Calculations on Cs2RbVBr6 [Fm-3m] with r2SCAN+U+rVV10 yield an average volume per atom of 37.0 A^3/atom. With r²SCAN, we obtain for Fe3Pt4Ga [Pmmm] a bare plasma frequency ω_pl of 4.76 eV, a root mean square (RMS) electron velocity on the Fermi surface of 5.20 ×10⁵ m/s, an electrical resistivity times electron MFP of 14.9 ×10⁻¹⁶ Ω m², a minimum unscreened plasma frequency of 3.81 eV, a largest intraband plasma frequency of 5.90 eV and a ρλ along the most favorable axis of 9.83 ×10⁻¹⁶ Ω m².